Computed values

r2SCAN gives a (011)-oriented Zn2CuSr3Si3 surface [Cmcm] a work function of 3.35 eV.

r2SCAN gives the (001) surface of Ni2Pt3Ag2 [I4/mmm] a work function of 4.47 eV.

r2SCAN gives a (10-14)-oriented EuBaO2 surface [R-3m] a work function of 2.24 eV.

r2SCAN+rVV10 predicts that a (001)-oriented Zn2LaKSb2O surface [P4/nmm] has a work function of 1.37 eV.

Experimentally, Zr (α, P63/mmc) has a work function of 4.05 eV. r2SCAN gives the (20-21) surface of alpha-Zr [P63/mmc] a work function of 3.70 eV.

r2SCAN gives the (10-11) surface of YThCu6Be4 [P6/mmm] a work function of 3.73 eV.

r2SCAN predicts that a (001)-oriented Cu5Ba2Si2 surface [C2/m] has a work function of 2.01 eV.

r2SCAN gives a (0001)-oriented Pt2W surface [P63/mmc] a work function of 4.53 eV.

r2SCAN gives a (331)-oriented RuCoSc2 surface [Fm-3m] a work function of 3.70 eV.

r2SCAN+rVV10 predicts that a (001)-oriented HfLa2 surface [I4/mmm] has a work function of 2.88 eV.

r2SCAN predicts that a (10-10)-oriented Hf3SiC2 surface [P63/mmc] has a work function of 3.36 eV.

r2SCAN gives a (211)-oriented Tc4NbTi3 surface [I4/mmm] a work function of 3.68 eV.

r2SCAN predicts that a (10-10)-oriented CuNi2Mg3La3 surface [P-62m] (spin-restricted) has a work function of 2.48 eV.

r2SCAN predicts that the (100) surface of Fe2Al3 [C2/m] has a work function of 4.14 eV.

r2SCAN predicts that the (103) surface of Y2HfN3 [Immm] has a work function of 1.57 eV.

r2SCAN gives a (321)-oriented Ga3Pt3Ge4 surface [Im-3m] a work function of 4.50 eV.

r2SCAN predicts that a (110)-oriented BePt2Li surface [Fm-3m] has a work function of 4.18 eV.

PBEsol gives a (210)-oriented ReHf surface [Pm-3m] a work function of 4.04 eV.

r2SCAN gives the (221) surface of L12 Cu3Ag [Pm-3m] a work function of 4.46 eV.

r2SCAN+rVV10 gives a (001)-oriented Ta2Hf4K2N9 surface [C2/m] a work function of 2.31 eV.

r2SCAN predicts that a (001)-oriented AlPt5Si surface [P4/mmm] has a work function of 5.06 eV.

r2SCAN predicts that the (110) surface of CsPt4Si4 [I4/m] has a work function of 2.19 eV.

r2SCAN gives a (130)-oriented TiScN surface [Cmmm] a work function of 3.74 eV.

r2SCAN gives a (101)-oriented GaPtSi surface [P4/nmm] a work function of 4.85 eV.

PBEsol predicts that a (100)-oriented ReTi2N4 surface [P4/nmm] has a work function of 3.91 eV.

PBEsol gives the (100) surface of Y3GeC [Pnma] a work function of 2.65 eV.

r2SCAN+rVV10 predicts that a (001)-oriented Hf2CsGe2S2 surface [I4/mmm] has a work function of 2.30 eV.

LDA gives a (011)-oriented AlAu surface [Pnma] a work function of 4.41 eV.

r2SCAN predicts that the (111) surface of ThFeGe2 [P21/m] has a work function of 3.99 eV.

r2SCAN predicts that a (001)-oriented W2TiSc surface [P4/nmm] has a work function of 3.57 eV.

r2SCAN+rVV10 gives a (20-21)-oriented NaRb2 surface [P63/mmc] a work function of 2.24 eV.

r2SCAN predicts that a (10-11)-oriented Ac2B15 surface [R-3m] has a work function of 3.97 eV.